Calculated properties

Task: estimate the binary-encounter-Bethe (BEB) theory on G0W0 levels//ωB97X-D3(BJ) result for gaseous MoO2(NH2)(iPr-amd) (name: amido(N,N'-diisopropylacetamidinato)dioxomolybdenum) (remark: not checked against measurements).
Answer: electron-impact ionization rate coefficient (Maxwellian electrons, kT = 2 eV) 9e-16 m³/s, electron-impact ionization rate coefficient (Maxwellian electrons, kT = 3 eV) 7.2e-15 m³/s, electron-impact ionization rate coefficient (Maxwellian electrons, kT = 5 eV) 4.7e-14 m³/s and electron-impact ionization rate coefficient (Maxwellian electrons, kT = 10 eV) 2.5e-13 m³/s